Compound  Space group  Theory  Remark  Bulk modulus divided by modulus of rigidity  v_l [km s⁻¹]  Shear wave velocity [km s⁻¹]  Mean sound velocity v_m [km s⁻¹]  θ_D [K]  Glass limit of κ_lat [W m⁻¹ K⁻¹]
Zr2NiGeSi  C2/m  DFT-r2SCAN  metallic, and in good metals electrons carry most of the heat  1.79  6.30  3.57  3.97  465  1.2
B1 Ni2 O4  Pnma, no. 62  r2SCAN+U  -  2.27  7.36  3.88  4.34  619  1.9